| compound | space group | case | theory | average distance from Ru to its 5 nearest neighbors [Å] | average distance from Pd to its 5 nearest neighbors [Å] |
|---|---|---|---|---|---|
| PdRuNi₂Ge₂Si₂ | Pm | 2 + 2 superlattice | DFT (PBE) | 2.465 | 2.534 |